Computed values

monoclinic Sc<sub>3</sub>Rh<sub>7</sub>As<sub>4</sub> (C2/m, monoclinic)
functional: DFT (r2SCAN)
electronic density of states at the Fermi level N(E<sub>F</sub>): 0.57 per eV per atom

monoclinic Ba<sub>2</sub>Au<sub>6</sub>SnSb (C2/m, monoclinic)
functional: DFT (r2SCAN)
electronic density of states at the Fermi level N(E<sub>F</sub>): 0.36 per eV per atom

hexagonal Hf<sub>6</sub>PdIn<sub>2</sub> (P-62m, hexagonal)
functional: DFT (r2SCAN)
electronic density of states at the Fermi level N(E<sub>F</sub>): 0.71 per eV per atom

tetragonal Rb<sub>2</sub>Sc<sub>2</sub>Sb<sub>2</sub>S (I4/mmm, tetragonal)
functional: r²SCAN+rVV10
electronic density of states at the Fermi level N(E<sub>F</sub>): 0.20 per eV per atom

rhombohedral PbFeIn<sub>2</sub>O<sub>6</sub> (R3, rhombohedral)
functional: r²SCAN+U
electronic density of states at the Fermi level N(E<sub>F</sub>): 0.14 per eV per atom

cubic ZrIrPdGa (F-43m, cubic)
functional: DFT (r2SCAN)
electronic density of states at the Fermi level N(E<sub>F</sub>): 0.50 per eV per atom

rhombohedral Sn<sub>2</sub>Te<sub>2</sub>Se (R-3m, rhombohedral)
functional: r²SCAN+rVV10
electronic density of states at the Fermi level N(E<sub>F</sub>): 0.40 per eV per atom

tetragonal MoCr<sub>2</sub>Rh<sub>5</sub> (I4/mmm, tetragonal)
functional: DFT (r2SCAN)
electronic density of states at the Fermi level N(E<sub>F</sub>): 0.89 per eV per atom

orthorhombic ordered In<sub>2.5</sub>Ga<sub>0.5</sub>Sn (Pbam, orthorhombic)
functional: DFT (r2SCAN)
electronic density of states at the Fermi level N(E<sub>F</sub>): 0.47 per eV per atom

hexagonal LaMgPt (P-62m, hexagonal)
functional: DFT (r2SCAN)
electronic density of states at the Fermi level N(E<sub>F</sub>): 0.79 per eV per atom

monoclinic BaAu<sub>9</sub>Zn<sub>3</sub> (C2/m, monoclinic)
functional: DFT (r2SCAN)
electronic density of states at the Fermi level N(E<sub>F</sub>): 0.28 per eV per atom

orthorhombic MnPd<sub>6</sub>Ga<sub>5</sub> (Cmmm, orthorhombic)
functional: DFT (r2SCAN)
electronic density of states at the Fermi level N(E<sub>F</sub>): 0.34 per eV per atom

orthorhombic V<sub>12</sub>Ga<sub>3</sub>Si (Pmmm, orthorhombic)
functional: DFT (r2SCAN)
electronic density of states at the Fermi level N(E<sub>F</sub>): 1.19 per eV per atom

Sr2IrPtSn4 (Amm2)
functional: DFT (r2SCAN)
electronic density of states at the Fermi level N(E<sub>F</sub>): 0.36 per eV per atom

hexagonal BaRh<sub>6</sub>Bi<sub>4</sub> (P-6m2, hexagonal)
functional: DFT (r2SCAN)
electronic density of states at the Fermi level N(E<sub>F</sub>): 0.51 per eV per atom

monoclinic USc<sub>2</sub>NbC<sub>4</sub> (P2/m, monoclinic)
functional: DFT (r2SCAN)
electronic density of states at the Fermi level N(E<sub>F</sub>): 0.46 per eV per atom

orthorhombic NbRh<sub>6</sub>Ga<sub>5</sub> (Immm, orthorhombic)
functional: DFT (r2SCAN)
electronic density of states at the Fermi level N(E<sub>F</sub>): 0.34 per eV per atom

cubic ScCoIrAl (F-43m, cubic)
functional: DFT (r2SCAN)
electronic density of states at the Fermi level N(E<sub>F</sub>): 0.10 per eV per atom

Ca2PtAu2 (C2/m)
functional: DFT (r2SCAN)
electronic density of states at the Fermi level N(E<sub>F</sub>): 0.28 per eV per atom

tetragonal ordered Sr<sub>0.95</sub>Ca<sub>0.05</sub> (P4/mmm, tetragonal)
functional: DFT (r2SCAN)
electronic density of states at the Fermi level N(E<sub>F</sub>): 0.69 per eV per atom

monoclinic Hf<sub>2</sub>V<sub>4</sub>Cu<sub>3</sub>C<sub>3</sub> (C2/c, monoclinic)
functional: DFT (r2SCAN)
electronic density of states at the Fermi level N(E<sub>F</sub>): 0.68 per eV per atom

tetragonal CeSbTe (P4/nmm, tetragonal)
functional: r²SCAN+rVV10
electronic density of states at the Fermi level N(E<sub>F</sub>): 0.62 per eV per atom

YNi2Al5 (I4/mmm)
functional: DFT (r2SCAN)
electronic density of states at the Fermi level N(E<sub>F</sub>): 0.35 per eV per atom

CaAu4Ge2 (C2/m)
functional: DFT (r2SCAN)
electronic density of states at the Fermi level N(E<sub>F</sub>): 0.19 per eV per atom

orthorhombic Ce<sub>3</sub>Ag<sub>4</sub>Ge<sub>4</sub> (Immm, orthorhombic)
functional: DFT (r2SCAN)
electronic density of states at the Fermi level N(E<sub>F</sub>): 0.44 per eV per atom

tetragonal BaIrZnIn<sub>2</sub> (P4/mmm, tetragonal)
functional: DFT (r2SCAN)
electronic density of states at the Fermi level N(E<sub>F</sub>): 0.60 per eV per atom

cubic WFeCo<sub>2</sub> (Fm-3m, cubic)
functional: DFT (r2SCAN)
electronic density of states at the Fermi level N(E<sub>F</sub>): 0.57 per eV per atom

tetragonal Hf<sub>2</sub>Au<sub>3</sub> (P4/nmm, tetragonal)
functional: DFT (r2SCAN)
electronic density of states at the Fermi level N(E<sub>F</sub>): 0.29 per eV per atom

monoclinic Nb<sub>4</sub>Mo<sub>2</sub>Al<sub>3</sub>C<sub>3</sub> (C2/c, monoclinic)
functional: DFT (r2SCAN)
electronic density of states at the Fermi level N(E<sub>F</sub>): 0.34 per eV per atom

tetragonal ZrCuP (I4/mmm, tetragonal)
functional: DFT (r2SCAN)
electronic density of states at the Fermi level N(E<sub>F</sub>): 0.37 per eV per atom

monoclinic Rb<sub>3</sub>Pu<sub>2</sub>ZrSe<sub>6</sub> (C2/m, monoclinic)
functional: r²SCAN+rVV10
electronic density of states at the Fermi level N(E<sub>F</sub>): 0.49 per eV per atom

Th6Mn23-type Yb<sub>6</sub>Fe<sub>23</sub>
functional: DFT (r2SCAN)
electronic density of states at the Fermi level N(E<sub>F</sub>): 1.24 per eV per atom